Calculated properties

[r2SCAN] CsKPb2Br6 (space group Amm2, #38): average distance d_avg from K to the 8 nearest atoms = 3.475 Å
[r2SCAN] K2SnI6 (space group P2_1/c, #14): average distance d_avg from K to the 8 nearest atoms = 3.718 Å